Computed values

Within r2SCAN+rVV10, the band of the rock of CH3 bonded to C (mixed with the rock of CH2 bonded to C and N; the 4th highest in wavenumber of 4 such; one mode per cell) at the reacting site after the step Hf(NEtMe)4 → Hf(NEtMe)3* + NEtMe* on bare (0001) surface of β-Si3N4 (supercell cross-section 1.5 nm²) (remark: not checked against measurements; the product may have lower forms) is found to have an integrated IR absorption intensity per cell, polarised along the surface normal of 0.0 km/mol.
Within rev-vdW-DF2, the band of the rock of GeH3 bonded to Ge (2 modes per cell) at the reacting site after the step GeH4(g) → GeH3* + H* (at neighbouring atoms of two dimers in one row (bare Si and bare Ge)) on clean Si(001)-2×1 (2.4 nm² cell) (remark: not checked against measurements; the product may have lower forms) is found to have an integrated IR absorption intensity per cell, polarised along the surface normal of 0.5 km/mol.
Within PBEsol, the band of the rock of CH3 bonded to C (mixed with the twist of CH2 bonded to C and Zn; wag of CH2 bonded to C and Zn; the lower in wavenumber of 2 such; 2 modes per cell) at the reacting site after the step O-H* + ZnEt2 → O-ZnEt* + C2H6 on hydroxylated monoclinic HfO2(-111) slab carrying 2.3 bridging and 2.3 terminal OH groups per square nanometer (supercell cross-section 1.3 nm²) (remark: not checked against measurements; the product may have lower forms) is found to have an integrated IR absorption intensity per cell, polarised along the surface normal of 2.5 km/mol.
The band of the rock of CH3 bonded to Si (the 3rd highest in wavenumber of 3 such; one mode per cell) at the reacting site after the step SiMe3(NMe2) → SiMe3* + NMe2* on bare AlN(10-10) (0.9 nm² cell) was studied in PBEsol (remark: not checked against measurements; the product may have lower forms; rough, from few k-points), where its absolute IR intensity A per cell (E ∥ surface, both directions summed) equals 73 km/mol.
The band of the symmetric C-H stretch of CH2 bonded to two C (mixed with the symmetric C-H stretch of CH3 bonded to C; one mode per cell) at the reacting site after the step O-H* + Si(nPr)Cl3 → O-Si(nPr)Cl2* + HCl on alpha-cristobalite SiO2 (101) surface carrying 4.9 × 10¹⁴ single silanols/cm² (supercell cross-section 1.6 nm²) was studied in PBEsol (remark: not checked against measurements; the product may have lower forms; rough, from few k-points), where its absolute IR intensity A per cell (E ∥ surface, both directions summed) equals 12 km/mol.
Within r2SCAN+rVV10, the band of the Si-Cl stretch of Cl bonded to Si (mixed with the motion of the slab's own bonds; one mode per cell) at the reacting site after the step O-H* + SiH2Cl2 → O-SiH2Cl* + HCl on hydroxylated α-Al2O3(0001) slab bearing 15.3 bridging OH per square nanometer of surface (supercell cross-section 1.4 nm²) (remark: not checked against measurements; the product may have lower forms; less sure, as it couples to atoms that were held) is found to have an integrated IR absorption intensity per cell, polarised along the surface normal of 21 km/mol.
Within rev-vdW-DF2, the band of the antisymmetric C-H stretch of CH2 bonded to C and N (2 modes per cell) at the reacting site after the step Ge-H* + Hf(NEtMe)4 → Ge-Hf(NEtMe)3* + HNEtMe on H-terminated Ge(100)-(2×1) (one H per dimer atom) (supercell cross-section 1.3 nm²) (remark: not checked against measurements; the product may have lower forms) is found to have an integrated IR absorption intensity per cell, polarised along the surface normal of 18 km/mol.
The band of the symmetric Hf-Cl stretch of Cl bonded to Hf (mixed with the motion of the slab's own bonds; one mode per cell) at the reacting site after the step O-H* + HfCl4 → O-HfCl3* + HCl on hydroxylated MgO(111), with 13.1 bridging OH per nm² (supercell cross-section 0.9 nm²) was studied in PBEsol (remark: not checked against measurements; the product may have lower forms; less sure, as it couples to atoms that were held), where its integrated IR absorption intensity per cell, polarised along the surface normal equals 40 km/mol.